First-principles data

CsGa$_{11}$Sb$_{12}$ in C2 / r²SCAN with spin-orbit coupling / VBM spin splitting (r2SCAN) 12 meV / VBM k-linear spin-splitting strength (r2SCAN+SOC) 0.57 eV Å / proportion of Rashba-type spin texture at the VB edge calculated with r²SCAN 0.00 % / conduction-band-edge spin splitting calculated with r²SCAN 19 meV / valley splitting energy at the top of the valence band with the r2SCAN meta-GGA 0.000 meV